Simulation summary

| Compound | Symmetry | Functional | Remark | Heat of formation [eV/atom] |
|---|---|---|---|---|
| Ni₆Al₇In₂ intermetallic | R3, rhombohedral | LDA | doubtful: it includes the strain energy of another functional's geometry | -0.50 |